First-principles data

Formula & Symmetry & Theory & Remark & Magnetic moment [μ_B/atom] \\
\hline
Hf₃Cd₂N₂ & #194 & r²SCAN & - & 0.0 \\
Zn₁₅SnS₁₆ & #156 & r2SCANh & - & 0.0 \\
KTi₃SnSb₂ & #164 & r2SCAN+rVV10 & the magnetic order is undecided & 0.4 \\
SiO₂ & #191 & r²SCAN & - & 0.0 \\
Si₂Se₃ & #148 & optB86b-vdW & - & 0.0 \\
Zr₈N₇ & #225 & r²SCAN & - & 0.0 \\
TiAuHg₂ & #129 & r²SCAN & the magnetic order is undecided & 0.0 \\
ThAgAsO & #129 & r2SCANh & - & 0.0 \\